Calculated properties

When the cleavage of the Si–Si bond in the Si cluster model Si(SiH₃)₂(OH)-SiH₃ by aqueous HF₂⁻ (1 further explicit water, etchant at 1 mol/L, associative path) is calculated with r2SCAN-D4/SMD//B3LYP-D4 (remark: this method missed its lab check; no saddle was found, so a constrained structure stands in for it; with so few waters the separated reactants lie too high, so the etchant seems too reactive), the Gibbs energy of the second transition state relative to the separated reactants (Si-Si breaks, 25 °C) is 77.0 kJ/mol.